First-principles data

When the (11-20) surface plane of trigonal BeZn2SSe2 (P3m1) (t_film = 9.5 Å) is calculated with PBEsol+D3(BJ), the calculated E_gap is 2.31 eV.
We ran DFT (PBE) on the (1 1 0) surface plane of zinc-blende copper(I) chloride (F-43m) (t_film = 5.8 Å) (remark: doubtful: the cells may differ in a second way, such as a distortion that only some of them made, so their differences needn't come from the stated change) and found that its calculated E_gap is 1.53 eV. Measurements on bulk CuCl (zincblende, F-43m) find a band gap of 3.4 eV.
We ran revTPSS on chalcopyrite lithium indium telluride and found that its calculated E_gap is 1.59 eV. Experimentally, it has a band gap of 1.46 eV (chalcopyrite).
We ran HSE06 hybrid DFT on the (1 1 0) surface plane of tetragonal ordered Mg0.5Zn0.5O (P4/mmm) (t_film = 17.0 Å) and found that its calculated E_gap is 2.98 eV. In the lab, Mg0.5Zn0.5O (alloy) shows a band gap of 4.5 eV (film).
We ran HSE06@PBE on thortveitite-type indium disilicate and found that its calculated E_gap is 4.70 eV.
When rock-salt SrSe (Fm-3m) is calculated with GW (G₀W₀@PBEsol), the calculated E_gap is 3.35 eV. When it is measured, the optical gap is 3.73 eV (NaCl type, 300 K, absorption edge).
When monoclinic AgAlCl4 (silver tetrachloroaluminate) (C2/m) is calculated with HSE06@PBE, the calculated E_gap is 4.52 eV.
When monoclinic Hf2ZrSe6 (C2/m) is calculated with HSE06@PBE, the calculated E_gap is 0.95 eV.
When the (0 0 1) surface plane of fcc titanium (t_film = 6.2 Å) is calculated with DFT (PBEsol), the calculated E_gap is 0.00 eV. In experiments on bulk Ti (P63/mmc), the band gap is 0 eV (a metal, no gap).
When the (0 1 0) surface plane of monoclinic gallium(III) selenide (t_film = 17.5 Å) is calculated with optB86b-vdW, the calculated E_gap is 1.24 eV. In the lab, bulk Ga2Se3 (β, Cc) shows a band gap of 1.96 eV (300 K, indirect, electroabsorption).
When a sheet of GeBiSbTe4 (P21/m) (1 layer) is calculated with HSE06@PBE, the calculated E_gap is 1.24 eV. In the lab, bulk GeBiSbTe4 (trigonal, R-3m) shows a band gap of 0.2 eV.
We ran PBE0@PBE on monoclinic W3MoS7Te (Cm) and found that its calculated E_gap is 2.05 eV.